DFT results

orthorhombic molybdenum disilicide in Pnma, No. 62, Re_Mo, 25% Re
functional: MS-B86bl
near-Fermi-level density of states (DOS, window half-width ≈ 0.4 eV): 0.198 states/eV per atom

tetragonal FeWNb₁₄ in P4/mmm, No. 123, V_Nb⁰ (site 2 of 5), 32-atom cell
functional: DFT-r2SCAN
near-Fermi-level density of states (DOS, window half-width ≈ 0.4 eV): 1.016 states/eV per atom